Computed values

## (110) tetragonal HfBiZn surface in P4/mmm, no. 123, 4.6 Å thin film
PBE results
remark: doubtful: it includes the strain energy of another functional's geometry
surface energy σ: 0.8 J m-2

## (010) orthorhombic VPtNi surface in Imm2, no. 44, 5.5 Å thin film
PBE results
surface energy σ: 2.7 J m-2

## (001) orthorhombic Ta$_{3}$N$_{5}$ surface in Cmcm, no. 63, 10.2 Å thin film
MACE-MPA-0 (machine-learned potential) results
surface energy σ: 1.7 J m-2

## (100) orthorhombic NbPSe surface in Immm, no. 71, 3.4 Å thin film
PET-MAD-S 1.6 (machine-learned potential) results
surface energy σ: 0.9 J m-2

## (0001) ilmenite-type ZnSnO$_{3}$ surface, 18.7 Å thin film
rigid-ion Morse (force field) results
surface energy σ: 0.9 J m-2

## Cu2Ni3Sn2 in C2/m, (001) surface, 14.5 Å film
LDA results
remark: doubtful: it includes the strain energy of another functional's geometry
surface energy σ: 1.6 J m-2

## (11$\bar{2}$0) rhombohedral MoSiC$_{2}$ surface in R3m, no. 160, 6.2 Å thin film
PBE results
surface energy σ: 1.8 J m-2

## (001) B1 ZrC surface, 11.8 Å thin film
LDA results
remark: doubtful: it includes the strain energy of another functional's geometry
surface energy σ: 2.0 J m-2
measured: ZrC (Fm-3m): mean surface energy 0.9 J/m²